Q: What does r2SCAN+rVV10 give for ZrO2, tetragonal, S.G. P42/nmc, cation sites 12.5% Sc and 6.25% Mo (stress-free, one quasi-random Zr26Sc4Mo2O64 cell)?
A: The average Born effective charge of Sc is 4.07 e, the average Born effective charge of Zr is 5.47 e, the average Born effective charge of Mo is 6.00 e and the average Born effective charge of O is -2.66 e.